Compound & System & Functional & Remark & Solution energy (taking up NH3 and giving off H2O) [eV per N] & Magnitude of the change on doping in the vacuum-level step [eV] \\
\hline
a free-standing (111) film of 6 cation layers cut from monoclinic (P21/c) HfO2 & bare, doped with 2 N for O and 1 O vacancy per 49 Å² cell, dopants in the middle layers & LDA on r2SCAN+rVV10 geometries & not checked against measurements & 3.273 & 0.01 \\